crystal; system; theory; remark; transition level above valence band of amorphous InGaZnO4 (+2/0) [eV]
oxygen vacancy near the a-SiO2/a-InGaZnO4 interface; depth in a-SiO2 = 1.5 Å, relative to interface 2; TASK; "one site in one model; one charge is only metastable; includes a wider rearrangement of the stack; the carrier is trapped on other atoms nearby; an unsure charge correction; the same calculation in HSE06 missed its lab check"; 3.13